SrCaTi2O6 (Imm2, No. 44)
functional: r2SCAN meta-GGA
crystal density: 4.559 g/cm^3
mean NN distance: 2.039 Å
unit-cell edge length a: 5.482 Å
unit-cell parameter b: 7.711 Å
unit cell dimension c: 5.505 Å
average distance from the Ti site to its 6 nearest neighbors: 1.960 Å

Pb2ZrSnO6 (P4/mmm, No. 123)
functional: GGA-PBEsol
crystal density: 8.630 g/cm^3
mean NN distance: 2.210 Å
unit-cell edge length a: 4.122 Å
unit cell dimension c: 8.160 Å
average distance from the Sn site to its 6 nearest neighbors: 2.045 Å

CSiO4 (F-43m, No. 216)
functional: GGA-PBE
crystal density: 2.123 g/cm^3
mean NN distance: 1.413 Å
unit-cell edge length a: 6.880 Å
average distance from the C site to its 4 nearest neighbors: 1.374 Å

CrP (P6_3/mmc, No. 194), started as NiAs type
functional: GGA-PBEsol
crystal density: 5.798 g/cm^3
mean NN distance: 2.299 Å
unit-cell edge length a: 3.037 Å
unit cell dimension c: 5.951 Å
closest interatomic contact involving chromium: 2.299 Å
measured: CrP (Pnma): density = 5.49 g/cm³ (X-ray)

ordered In0.5Ga0.5P (Aem2, No. 39)
functional: GGA-PBEsol
crystal density: 4.532 g/cm^3
mean NN distance: 2.401 Å
unit-cell edge length a: 8.019 Å
unit-cell parameter b: 7.996 Å
unit cell dimension c: 11.27 Å

MoVS2Se2 (P-6m2, No. 187)
functional: PBE+D3(BJ)
crystal density: 5.613 g/cm^3
mean NN distance: 2.436 Å
unit-cell edge length a: 3.207 Å
unit cell dimension c: 12.26 Å
average distance from the Mo site to its 6 nearest neighbors: 2.412 Å

BaPd2Sb2 (P4/mmm, No. 123)
functional: GGA-PBEsol
crystal density: 7.993 g/cm^3
mean NN distance: 2.868 Å
unit-cell edge length a: 4.498 Å
unit cell dimension c: 6.097 Å
average distance from the Sb site to its 6 nearest neighbors: 2.816 Å

ZrV3O8 (P-4m2, No. 115)
functional: GGA-PBE
crystal density: 4.320 g/cm^3
mean NN distance: 1.936 Å
unit-cell edge length a: 3.824 Å
unit cell dimension c: 9.781 Å
average distance from the V site to its 6 nearest neighbors: 1.943 Å